Computed values

the gas-phase dissociative electron attachment e⁻ + Co(CF3)(CO)4 → Co(CF3)(CO)3⁻ + CO / PBE0-D3(BJ)//ωB97X-D3(BJ) (remark: not checked against measurements; the double hybrid and the other functionals disagree) / thermochemical threshold at 0 K: -0.96 eV
gas-phase dissociative ionization e⁻ + SbH2(OSiMe3) → SbH(OSiMe3)⁺ + H + 2 e⁻ / r²SCAN-D4//ωB97X-D3(BJ) (remark: not checked against measurements) / thermochemical threshold at 0 K: 10.18 eV
gas-phase dissociative ionization e⁻ + MnCp(CO)2(CNMe) → Mn(CO)2(CNMe)⁺ + Cp + 2 e⁻, CNMe: methyl isocyanide / r²SCAN-D4//ωB97X-D3(BJ) (remark: the double hybrid and the other functionals disagree) / thermochemical threshold at 0 K: 10.85 eV
gas-phase ion-pair formation e⁻ + HfCp(NH2)2 → Hf(NH2)2⁺ + Cp⁻ + e⁻ / CCSD(T)//ωB97X-D3(BJ) (remark: not checked against measurements) / thermochemical threshold at 0 K: 8.86 eV
gas-phase ion-pair formation e⁻ + ZnHPh → ZnH⁺ + Ph⁻ + e⁻ / CCSD(T)//ωB97X-D3(BJ) (remark: not checked against measurements) / thermochemical threshold at 0 K: 10.45 eV
gas-phase dissociative ionization e⁻ + TiH(vinyl)3 → TiH(vinyl)2⁺ + C2H3 + 2 e⁻ / PBE0-D3(BJ)//ωB97X-D3(BJ) (remark: not checked against measurements) / thermochemical threshold at 0 K: 9.55 eV
gas-phase dissociative electron attachment e⁻ + AlMe(acac) → Al(acac) + CH3⁻, acac: acetylacetonato / CCSD(T)//ωB97X-D3(BJ) (remark: not checked against measurements) / thermochemical threshold at 0 K: 1.84 eV
gas-phase ion-pair formation e⁻ + Al(EtCp)Me → Al(EtCp)⁺ + CH3⁻ + e⁻ / CCSD(T)//ωB97X-D3(BJ) (remark: not checked against measurements) / thermochemical threshold at 0 K: 8.42 eV
gas-phase dissociative electron attachment e⁻ + AlMe3(PMe3) → AlMe3⁻ + PMe3 / CCSD(T)//ωB97X-D3(BJ) (remark: not checked against measurements) / thermochemical threshold at 0 K: 0.95 eV
gas-phase dissociative ionization e⁻ + Ti(OMe)4(NHMe2) → Ti(OMe)4 + HNMe2⁺ + 2 e⁻ / r²SCAN-D4//ωB97X-D3(BJ) (remark: not checked against measurements) / thermochemical threshold at 0 K: 8.54 eV
the gas-phase dissociative ionization e⁻ + La(NH2)(OiPr)2 → La(OiPr)2 + NH2⁺ + 2 e⁻ / PBE0-D3(BJ)//ωB97X-D3(BJ) (remark: not checked against measurements) / thermochemical threshold at 0 K: 14.78 eV
gas-phase dissociative ionization e⁻ + CoCp(thf) → CoCp + THF⁺ + 2 e⁻, thf: tetrahydrofuran / PBE0-D3(BJ)//ωB97X-D3(BJ) (remark: not checked against measurements) / thermochemical threshold at 0 K: 10.09 eV
gas-phase dissociative ionization e⁻ + SiMe2(OtBu) → SiMe2 + OtBu⁺ (rearranged) + 2 e⁻ / CCSD(T)//ωB97X-D3(BJ) (remark: not checked against measurements) / thermochemical threshold at 0 K: 9.77 eV
gas-phase dissociative electron attachment e⁻ + Cr(CO)5(CNMe) → Cr(CO)5⁻ + CNMe, CNMe: methyl isocyanide / PBE0-D3(BJ)//ωB97X-D3(BJ) (remark: not checked against measurements) / thermochemical threshold at 0 K: -0.17 eV
gas-phase dissociative ionization e⁻ + Sc(NEtMe)2(OH) → Sc(NEtMe)(OH)⁺ + NEtMe + 2 e⁻ / B2GP-PLYP-D3(BJ)//ωB97X-D3(BJ) (remark: not checked against measurements) / thermochemical threshold at 0 K: 9.02 eV
gas-phase ion-pair formation e⁻ + Mo(CO)4(py) → Mo(CO)3(py)⁻ + CO⁺ + e⁻, py: pyridine / PBE0-D3(BJ)//ωB97X-D3(BJ) (remark: not checked against measurements) / thermochemical threshold at 0 K: 14.14 eV